Computed values

Task: estimate the Meep, on r²SCAN+rVV10 result for α-Sn.
Answer: contrast for dense lines and spaces on the mask 93.4 % and two-pitch best-focus delta of the mask 17.9 nm

Task: estimate the Meep, on r²SCAN result for Hf$_{2}$ZnN (P6$_{3}$/mmc, No. 194).
Answer: contrast for dense lines and spaces on the mask 98.8 % and two-pitch best-focus delta of the mask 6.1 nm